At the PBE level, Be1 Cr3 [Pm-3n, #223] shows a theoretical density of 6.43 g cm⁻³, an atomization energy per atom of 4.05 eV/atom and a density of states at the Fermi level of 0.61 per eV per atom.